Simulation summary

Compound & Case & Theory & A_iso(¹³C) [MHz] & Axial component b of the carbon-13 hyperfine tensor (A∥ = a + 2b) [MHz] & Spin density integrated over the atom's Voronoi cell [electrons] \\
\hline
4H-silicon carbide & complex formed by the silicon vacancy and hydrogen at an interstitial site, 4H polytype, charge -2, spin 1/2, on the quasi-cubic site of Si, about C1 symmetry, nucleus: C with 4 Si at 1.87 to 1.90 Å, 2.91 Å from the atom with the most spin & PBEsol on HSE06 geometries & 11.9 & 4.26 & 0.039 \\